DFT results

Calculations on γ-Nb4N3 [I4/mmm, No. 139] with DFT (r2SCAN) yield a bare intraband plasma frequency ħω_p of 5.51 eV, a smallest principal value of unscreened ħω_p of 4.38 eV, an energy of the lowest-lying plasmon of 17.16 eV, a quasi-static Q_LSPR (−ε_1/ε_2) at 633 nm of 0.22, a total solar absorptance of an opaque surface of 37 % and a luminous transmittance of a 10 nm thick film of 16 %. With DFT (r2SCAN), we obtain for Ni4CuZn3 [R-3m, No. 166] (remark: elastically unstable) a ρ of 9.03 g/cc. With DFT (r2SCAN), we obtain for CePd2Al2 [P4/nmm, No. 129] a NN Pd–Al separation of 2.49 Å and a NN Ce–Pd separation of 3.32 Å. With DFT (r2SCAN), we obtain for Ge(SO4)2 [R3] a n(O 2p) per atom summed over filled states of 4.8 and a mean energy of the filled oxygen 2p states measured from the valence band edge of -2.96 eV. With DFT (r2SCAN), we obtain for Mg4RhPtSn2 [P-6m2, No. 187] a n(Sn 5p) per atom summed over filled states of 3.5 and an occupied Sn 5p band center relative to the Fermi level of -3.26 eV. With DFT (r2SCAN), we obtain for Ti2Te [I4/mmm, No. 139] a principal EFG component V_zz at the Ti site of -3.05 ×10²¹ V/m², an EFG asymmetry parameter η at the Ti site of 0.00, an absolute value of eQV_zz/h at the titanium nucleus of 18.2 MHz, a highest NQR transition frequency for Ti of 3.90 MHz, a principal EFG component V_zz at the Te site of 10.0 ×10²¹ V/m² and an EFG asymmetry parameter η at the Te site of 0.00. Calculations on BaPbCl4 [P4/mmm, No. 123] with hybrid DFT (HSE06) yield a computed E_g^dir of 4.79 eV, a bandgap calculated with spin–orbit coupling (SOC) of 3.78 eV and a computed minimum vertical band gap in the presence of SOC of 4.30 eV. Calculations on Pd8Te [I4/mmm] with DFT (r2SCAN) yield an ε_2^inter(3 eV) of 9.7 and an ε_2^inter(5 eV) of 5.6. With DFT (r2SCAN), we obtain for Sc5Sb2As2 [Cmce, No. 64] a volume per atom of 21.9 A^3/atom. With r2SCAN+rVV10, we obtain for CuPdCl6 [C2/m] a formation enthalpy of -0.64 eV per atom. With r2SCAN+rVV10, we obtain for LaMnSe3 [P21/c] a conduction-band effective mass at 4° from the c axis of 0.22 mₑ, an electron effective mass at 4° from the normal to the bc plane of 2.1 mₑ and a m_e*[010] of 2.4 mₑ. Calculations on Ba3Pt2O7 [Cc, No. 9] with DFT (r2SCAN) yield a Fermi-level DOS projected onto Ba 5d orbitals (per eV per Ba atom) of 0.037, a Fermi-level DOS projected onto Pt 5d orbitals (per eV per Pt atom) of 0.53 and a Fermi-level DOS projected onto O 2p orbitals (per eV per O atom) of 0.21. With r2SCAN+U, we obtain for Na2CrF4 [P21/c] a shear modulus of elasticity of 23.6 GPa, a Young's modulus of 61.3 GPa, a Poisson's ratio of 0.30, a ρ of 3.26 g/cc, a bulk modulus B of 49.4 GPa and a universal anisotropy factor A_U of 0.65. Calculations on LaMg9Pd2 [I41/amd, No. 141] with DFT (r2SCAN) yield a real relative permittivity (n² − k²) at 633 nm of -13 and an imaginary part of the relative permittivity at 633 nm of 13. With DFT (r2SCAN), we obtain for NbMoSn4 [I4/mcm, No. 140] a formation enthalpy of 0.02 eV per atom. With DFT (r2SCAN), we obtain for RbBeUS4 [P21/m, No. 11] a volume per atom of 23.6 A^3/atom. With DFT (r2SCAN), we obtain for MnPd12Sn3 [P4/mmm, No. 123] an unscreened plasma frequency of 2.86 eV, an rms band velocity at the Fermi level of 3.16 ×10⁵ m/s, a ρ_0 × λ of 22.5 ×10⁻¹⁶ Ω m², a minimum plasma frequency of 2.47 eV, a maximum plasma energy ħω_p of 3.04 eV and a resistivity–mean free path product along the best axis of 20.4 ×10⁻¹⁶ Ω m². With DFT (r2SCAN), we obtain for PdCu2Zn2 [Immm, No. 71] a NN Cu–Zn separation of 2.44 Å and a NN Pd–Pd separation of 2.68 Å. Calculations on Cs3TiF8 [Cmcm, No. 63] with r2SCAN shifted to the HSE06 gap yield a long-wavelength refractive index of 1.50, an optical dielectric constant of 2.26, a n(589 nm) of 1.52, a long-wavelength Δn of 0.090, a birefringence Δn at 589 nm of 0.105 and an Abbe number (ν_d) of 44. With DFT (r2SCAN), we obtain for Fe3RhAs4 [Pm, No. 6] a formation enthalpy of -0.19 eV per atom. With DFT (r2SCAN), we obtain for Cr2IrC [P63/mmc, No. 194] a mean Bader charge on chromium atoms of 1.14 e, a mean Bader charge on iridium atoms of -0.80 e and a mean Bader charge on carbon atoms of -1.49 e. Calculations on TaFeGe [P-62m] with DFT (r2SCAN) (remark: metallic, and in good metals electrons carry most of the heat) yield a B/G of 2.04, a longitudinal sound velocity v_L of 5.14 km/s, a shear sound velocity of 2.80 km/s, an average acoustic velocity of 3.12 km/s, a Debye temperature of 382 K and a minimum phonon thermal conductivity of 1.0 W/mK. With r2SCAN+U, we obtain for Zn2FeIrO6 [P21/c] a Fe local moment of 3.89 μB and an Ir local moment of -0.71 μB. Calculations on the Mössbauer hyperfine parameters of 121Sb in Sb2(SO4)3 [R-3, No. 148] with DFT (r2SCAN) yield a mean isomer shift δ with respect to InSb of -8.97 mm/s. With DFT (r2SCAN), we obtain for La4CuAl [P21/m, No. 11] a mean Bader charge on lanthanum atoms of 0.77 e, a mean Bader charge on copper atoms of -1.51 e and a mean Bader charge on aluminum atoms of -1.58 e. With r2SCAN shifted to the HSE06 gap, we obtain for YSiSe3 [P21/c, No. 14] a long-wavelength refractive index of 2.68, an optical dielectric constant of 7.18, a n(589 nm) of 2.89, a long-wavelength Δn of 0.042, a birefringence Δn at 589 nm of 0.039 and an Abbe number (ν_d) of 9.7. With hybrid DFT (HSE06), we obtain for CaZnOSe [Pca21] a computed energy band gap of 3.05 eV. With DFT (r2SCAN), we obtain for CaAg2US4 [Cm, No. 8] an electron density-of-states effective mass of 5.3 mₑ, a conduction-band effective DOS at 300 K of 3.1e+20 cm^-3, a separation between the lowest conduction band and the next one of the same spin of 0.10 eV, an opposite-spin CB edge relative to the overall CB minimum of 0.70 eV, a hole effective mass of 4.9 mₑ and a density of states effective mass of holes of 4.6 mₑ. Calculations on V3IrPt2 [P4/mmm] with DFT (r2SCAN) yield a formation enthalpy of -0.61 eV per atom. With DFT (r2SCAN), we obtain for SrYPd2Ga2 [P-3m1] a principal EFG component V_zz at the Pd site of 9.12 ×10²¹ V/m², an EFG asymmetry parameter η at the Pd site of 0.00, an absolute value of eQV_zz/h at the palladium nucleus of 146 MHz, a highest NQR transition frequency for Pd of 43.7 MHz, a principal EFG component V_zz at the Ga site of 13.1 ×10²¹ V/m² and an EFG asymmetry parameter η at the Ga site of 0.00. With hybrid DFT (HSE06), we obtain for MnF4 [C2/c, No. 15] a magnitude of the largest Mn magnetic moment within atomic spheres of 2.39 μB. With r2SCAN+rVV10, we obtain for C32H24N2O2 [P-1, No. 2] a volume per atom of 9.1 A^3/atom.